Computed values

- wurtzite GaN, Pd interstitial: HSE06 (remark: further charges may be stable) emission bandwidth at 300 K for electron capture by a center of charge +1 0.59 eV
- larnite (Ca$_2$SiO$_4$), native O interstitial: r²SCAN with HSE06 band edges (remark: further charges may be stable) emission bandwidth at 300 K for electron capture by a center of charge -1 0.91 eV
- Y$_3$TaO$_7$ (C222$_1$), Gd atom occupying an Y lattice site, site 4a at -0.03 0 0: r²SCAN with HSE06 band edges (remark: Its formation energy is below zero at every Fermi level, so either the crystal takes up this defect in bulk, or a competing phase that would limit it isn't listed, or that is only the error of Gd's chemical potential) photoluminescence linewidth at 300 K for recombination of a valence-band hole with the defect in charge state -2 0.62 eV
- SrZn2O3 (Immm), N on O's site, site 4j at 0.5 0 0.2: r²SCAN with HSE06 band edges emission bandwidth at 300 K for electron capture by a center of charge 0 0.55 eV
- Pr$_5$Si$_2$O$_8$(SeO$_3$)$_3$F (P$\bar{1}$), H interstitial: r²SCAN with HSE06 band edges photoluminescence linewidth at 300 K for recombination of a valence-band hole with the defect in charge state 0 0.87 eV
- ordered Hf$_{0.5}$Zr$_{0.5}$O$_2$ (Cmmm), Ti atom occupying a Zr lattice site: r²SCAN with HSE06 band edges photoluminescence linewidth at 300 K for recombination of a valence-band hole with the defect in charge state -1 0.71 eV
- Ba$_2$HfTiO$_6$ (P4mm), H interstitial: r²SCAN with HSE06 band edges (remark: further charges may be stable) photoluminescence linewidth at 300 K for recombination of a valence-band hole with the defect in charge state 0 0.65 eV
- BaLa$_2$ZnO$_5$ (I4/mcm), La monovacancy: r²SCAN with HSE06 band edges (remark: further charges may be stable) emission bandwidth at 300 K for electron capture by a center of charge -2 0.59 eV
- krieselite (Al$_2$GeO$_4$F$_2$), Al-on-Ge antisite defect: r²SCAN with HSE06 band edges (remark: further charges may be stable) emission bandwidth at 300 K for electron capture by a center of charge 0 0.84 eV
- Ga3AlP4 (I-42m), Ga vacancy, site 4d at 0 0.5 0.25: r²SCAN with HSE06 band edges photoluminescence linewidth at 300 K for recombination of a valence-band hole with the defect in charge state 0 0.37 eV
- NaBS$_2$O$_8$ (P2/c), Be atom occupying a B lattice site: r²SCAN with HSE06 band edges (remark: further charges may be stable) emission bandwidth at 300 K for electron capture by a center of charge 0 0.90 eV
- RbZn$_2$(BO$_3$)Cl$_2$ (R32), O monovacancy: r²SCAN with HSE06 band edges (remark: further charges may be stable) emission bandwidth at 300 K for electron capture by a center of charge +2 0.75 eV